Computed values

r²SCAN gives a Zn atom occupying an Al lattice site (Zn_Al) in AlNi2O4 [I41/amd] (1-in-4 replacement) (remark: doubtful) a substitution energy of 4.2 eV.
r2SCAN+SOC predicts that WMoSi2 [P4mm] has a density of states within about 0.4 eV of the Fermi level of 0.302 states/eV per atom.
r²SCAN predicts that a (1 0 0)-oriented potassium manganese trichloride surface [P4/mbm] (thickness t = 10.3 Å) (remark: not the ground state) has an electron affinity of 3.6 eV.
WC predicts that a (0 1 0)-oriented CuLaO3 surface [Pbcm] (thickness t = 19.0 Å) (remark: doubtful: it includes the strain energy of another functional's geometry) has a surface energy of 1.1 J/m².